DFT results

Crystal; Space group; System; Functional; Remark; Calculated Eg [eV]
monoclinic RuBiO₄; P2₁/c; (001) slab, 7.3 Å film; HSE06 hybrid DFT; doubtful; 0.3
rhombohedral ZnRhF₆; R-3; (10-10) slab, 5.8 Å film; HSE06 hybrid DFT; -; 2.3
orthorhombic BeCu₂GeSe₄; Amm2; -; HSE06 hybrid DFT; -; 0.0
rhombohedral LiNiH₃; R-3m; -; HSE06 hybrid DFT; -; 0.0
tetragonal Ba₂La₄Sb₃O₂; I4/mmm; -; HSE06 hybrid DFT; -; 0.0
Ba5Ca; P-62m; -; HSE12s; -; 0.0
NbVB; I4/mmm; (100) surface, 8.2 Å film; r2SCAN+D3(BJ); -; 0.0
MoPd2Au2; P-3m1; -; HSE12s; -; 0.0
Ti5Te; Cmmm; (100) surface, 6.0 Å film; HSE06 hybrid DFT; -; 0.0
triclinic Ba₆FeCoC₈; P-1; -; HSE06 hybrid DFT; -; 0.0
monoclinic Ba₂In₂Bi₂P; C2/m; (010) slab, 4.3 Å film; HISS; -; 0.0
orthorhombic CaLaSi₂; Cmcm; (001) slab, 16.4 Å film; HSE06 hybrid DFT; -; 0.0
AlOCl; Pca21; sheet, 1 layer; HSE12s; -; 6.0
ZrTiPd2; -; (110) film, about 13 Å thick (on the ordered crystal's own axes), with Pt for the outermost Pd; HSE06 hybrid DFT; -; 0.0
tetragonal HfMnAu₄; P4/mmm; (101) slab, 9.6 Å film; BLYP; -; 0.0
monoclinic IrCuO₃; C2/m; -; PBEsol+DMFT; -; 0.0
monoclinic MgCoZn₁₂; C2/m; (110) slab, 11.7 Å film; HSE06 hybrid DFT; -; 0.0
tetragonal Pb₄SnSSe₄; I4/m; (100) slab, 14.3 Å film; HSE06 hybrid DFT; -; 0.8
rhombohedral In₃Al₂N₂P₃; R3m; (11-20) slab, 5.7 Å film; HSE06 hybrid DFT; -; 1.5
orthorhombic Pt₅Cu₂Ga; Pbam; -; HSE06 hybrid DFT; -; 0.0
monoclinic ordered HfS₀.₅Te₁.₅; C2/m; sheet, 3 layers; rev-vdW-DF2; -; 0.0
rhombohedral ordered Mg₀.₂Cd₀.₆Zn₀.₂Te; R3m; (11-20) slab, 4.5 Å film; DFT-LDA; -; 2.4
trigonal Fe₅Sn; P-3m1; (10-10) slab, 10.6 Å film; HSE06 hybrid DFT; -; 0.0
trigonal LiTl₂TiCl₆; P-3m1; -; DFT-LDA; -; 0.0
Mg5Y; R32; (10-10) surface, 4.8 Å film; mTASK; -; 0.0
cubic Ta₃Ga₂N; P4₁32; -; HSE03; -; 0.0
tetragonal WRuNi₂; I-4m2; (100) slab, 5.5 Å film; HSE06 hybrid DFT; -; 0.0
orthorhombic Au₃AgBi₂In₂; Pmmm; -; r2SCAN meta-GGA; -; 0.0
hexagonal Zr₄ZnInC₂; P-6m2; (11-20) slab, 5.0 Å film; DFT (PBEsol); -; 0.0
orthorhombic NbW₃S₆Se₂; Amm2; -; rVV10; -; 0.0
Zr3TaSe8; R-3m; sheet, 1 layer; DFT-LDA; -; 0.0
monoclinic Ti₂Pd₅; C2/c; (001) slab, 10.6 Å film; r2SCAN-L; -; 0.0